Calculated properties

Compound & Space group & System & Theory & Result \\
\hline
Cd$_2$HgZnS$_4$ (cadmium mercury zinc sulfide) & P$\bar{4}$m2, no. 115 & - & HSEsol & calculated widest gap near the Fermi level 1.588 eV; calculated gap between filled and empty levels 1.588 eV \\
W2ReS4Se2 & Cm & sheet, 1 layer & LDA & calculated band gap 0.00 eV \\